First-principles data

Within r2SCAN meta-GGA, the (211) surface of Cu3AlS4 (space group I-42m) is found to have a specific surface energy of 0.68 J/m2.

Within r2SCAN meta-GGA, a neutral sulfur monovacancy (V_S) in Cu3GaS4 (space group I-42m) is found to have a M_tot(with vacancy) − M_tot(pristine) of 0.00 μ_B.

The oxygen interstitial (O_i) in B3 MgTe was studied in r²SCAN+rVV10, against HSE06's band edges, where its donor ionization energy ΔED from the conduction band edge equals 3.03 eV, its acceptor CTL w.r.t. VBM equals 1.10 eV and its min(ET − EV, EC − ET) for the deepest defect level equals 1.28 eV.

Within r2SCAN meta-GGA, Li2GeS3 (space group P61) is found to have a volume of 20.3 Å³ per atom.

The (001) surface of Sr2Ta5O9 (space group P4/mmm) was studied in r2SCAN meta-GGA (remark: on the Sr side of (001), next to Ta), where its r2SCAN energy of H2 fragments coadsorbed on neighboring sites equals -2.43 eV.

The (131) surface of Sc5Zr5Ga6 (space group Amm2) was studied in r2SCAN meta-GGA, where its specific surface energy equals 1.76 J/m2.

Within r²SCAN+rVV10, CsCuS4 (space group P212121) is found to have a volumetric mass density of 3.53 g/cc, an energy relative to competing phases of 5 meV atom⁻¹ and a cohesive energy per atom of 3.42 eV/atom.

Within r²SCAN+rVV10, Ta3Te4 (space group P63/m) is found to have a net spin moment of 0.00 Bohr magnetons per atom.